amorphous In-Zn mixed oxide with a molar In-to-Zn ratio of 1:1, In atom (neighbours O at 1.99, 2.03, 2.10 and 2.12 Å; nearest metal Zn at 2.88 Å; 2.44 Å from the defect) at an O vacancy (charge +2; the missing O was bonded to 2 In and 2 Zn; nearest metals In at 2.4 Å, In at 2.7 Å, Zn at 2.7 Å, Zn at 2.7 Å and Zn at 2.7 Å)
functional: LAK ΔSCF on r²SCAN geometries
remark: not checked against measurements; a learned potential made the glass; without the cell's charged background, about 0.2 eV higher per unit of positive charge
core-level In 3d binding-energy shift (relative to its element's mean in the defect-free film): 0.50 eV

amorphous HfO2 on amorphous In3GaZn2O8, In atom (bonded to 5 O at 2.11 to 2.28 Å and 1 N at 2.36 Å; bonded to the added N; 2.7 Å into the amorphous In3GaZn2O8 from the interface) at N on O's site with added H (charge 0; 2.4 Å into the amorphous In3GaZn2O8 from the interface) in a stack
functional: HSE06 ΔSCF
remark: atoms' shifts narrowly missed their lab check; one small model of the interface
core-level In 3d binding-energy shift (relative to the mean line inside the amorphous In3GaZn2O8 without the defect): -0.12 eV

amorphous multicomponent oxide with In, Ga and Zn cations in a mole ratio of 5:1:6, In atom (with a share of the trapped electrons; neighbours O at 2.10, 2.13, 2.22 and 2.27 Å; nearest metal Zn at 2.84 Å; 2.43 Å from the defect) at an O vacancy holding one H (charge -1; as H on metal; the missing O was bonded to 1 In and 2 Zn; nearest metals Zn at 1.9 Å, Zn at 2.0 Å, In at 2.4 Å, In at 2.7 Å and Zn at 2.8 Å)
functional: HSE06 ΔSCF on r²SCAN geometries
remark: not checked against measurements; a learned potential made the glass; metals trap two of the electrons, and in HSE06 such forms are almost never as stable as charge +1; without the cell's charged background, about 0.2 eV higher per unit of positive charge
core-level In 3d binding-energy shift (relative to its element's mean in the defect-free film): -0.08 eV

amorphous In-Ga mixed oxide with a molar In-to-Ga ratio of 3:1, In atom (neighbours O at 2.06, 2.08, 2.09, 2.16 and 2.19 Å; nearest metal In at 3.13 Å; 2.45 Å from the defect) at an O vacancy (charge +2; the missing O was bonded to 3 In; nearest metals In at 2.4 Å, In at 2.6 Å, In at 2.8 Å, In at 2.8 Å and Ga at 2.9 Å)
functional: LAK ΔSCF on r²SCAN geometries
remark: not checked against measurements; a learned potential made the glass; without the cell's charged background, about 0.2 eV higher per unit of positive charge
core-level In 3d binding-energy shift (relative to its element's mean in the defect-free film): 0.19 eV